GGA-PBEsol predicts that the band of the Si-O stretch of OH bonded to Si (3 modes per cell) at the reacting site after the step O-HfCl3* + N2H4 → O-HfCl2(NHNH2)* + HCl (earlier: HfCl4 binds at O-H and loses Cl as HCl) on α-cristobalite SiO2(101) with 4.9 single silanols per nm² (1.6 nm² cell) (remark: not checked against measurements; another conformer than in r2SCAN+rVV10; the product may have lower forms; rough, from few k-points) has a sum of the two in-plane components of the infrared intensity per cell of 320 km/mol.